Formula  Symmetry  Case  Method  Remark  Vacuum work function [eV]  experiment
FeS (ferrous sulfide)  #129  2D sheet, 2 monolayers  PBE  doubtful  4.84  -
In (indium)  #229  (001) surface plane, film thickness 9.5 Å  r²SCAN  -  4.00  In (tetragonal, I4/mmm): work function = 4.12 eV
Ta₂WSi₆  -  (001)-oriented film, thickness ≈ 13 Å, indexed as {0001} in the underlying hexagonal cell, Nb substituted for the outermost Ta  RPBE  -  3.85  -
MnP-type PdSi  Pnma  (100) surface, 5.5 Å film  WC  -  4.92  -
TiNbO4  Cmmm  (010) surface, 6.8 Å film  r²SCAN  -  4.16  -
FeB-type titanium monosilicide  -  (001) surface plane, film thickness 9.9 Å  PBE  -  4.08  -
TiTaRu₂  #225  (110) surface plane, film thickness 8.8 Å  PBE  -  4.53  -
La3Pb7  Cmmm  (100) surface, 9.5 Å film  r²SCAN  -  3.49  -
Cs₂GeI₆  #225  (111) surface plane, film thickness 19.6 Å  PBEsol  -  5.48  -
TiGeSi  #15  (110) surface plane, film thickness 7.6 Å  PBE  -  3.39  -
Pd₃PtTe₄  #164  (101̄0) surface plane, film thickness 10.8 Å  r²SCAN  -  4.83  -
hexagonal Pd₂Ge  #189  (101̄0) surface plane, film thickness 17.4 Å  r²SCAN  -  4.71  -